Computed values

We ran r2SCAN with a full core hole on an O atom (neighbours Zn at 1.90 Å (which has 4 O), Zn at 1.98 Å (4 O), In at 2.13 Å (5 O), In at 2.57 Å (6 O)) in a-InZnO (In:Zn = 1:3) (quenched, defect-free, sample ID 3, 1 eV broadening applied, energy calibrant: measured ZnO peak) (remark: such values missed their lab check; a learned potential made the glass) and found that its O K-edge XANES onset energy at σ = 0.25 Mb is 531.75 eV, its O K-edge XAS centroid (528–548 eV) is 538.24 eV, its O K-edge XAS peak position (1st of 2 peaks) is 534.1 eV and its O K-edge XAS peak position (peak 2 of 2) is 543.2 eV.
We ran r2SCAN with a full core hole on an O atom (of a hydroxyl; neighbours Ga at 1.93 Å (which has 4 O), Zn at 2.18 Å (4 O); H at 0.975 Å; 0.98 Å from the defect) at interstitial H (charge +1; as a hydroxyl; nearest metals Ga at 2.4 Å, Zn at 2.5 Å, Zn at 2.7 Å, Zn at 2.7 Å and Zn at 3.2 Å) in underdense amorphous InGaZnO<sub>4</sub> of density 4.75 g/cm³ (broadened by 1 eV, energy scale aligned to the experimental peak of ZnO) (remark: such values missed their lab check; a learned potential made the glass) and found that its O K-edge XANES onset energy at σ = 0.25 Mb is 533.50 eV, its O K-edge XAS centroid (528–548 eV) is 538.90 eV, its O K-edge XAS peak position (1st of 2 peaks) is 535.4 eV and its O K-edge XAS peak position (peak 2 of 2) is 538.5 eV.